First-principles data

Formula & Space group & System & Method & Remark & Log10 of the solubility in I atoms per host atom (100 °C) & Log10 of the solubility in I atoms per host atom (400 °C) & Log10 of the solubility in I atoms per host atom (800 °C) \\
\hline
cubic Ir & Fm$\bar{3}$m & vacancy-trapped iodine, vacancies in equilibrium, under 1 bar of I2, if no compound forms & r2SCAN+rVV10 on rescaled r2SCAN geometries & not checked against measurements & -67.2 & -39.2 & -26.1 \\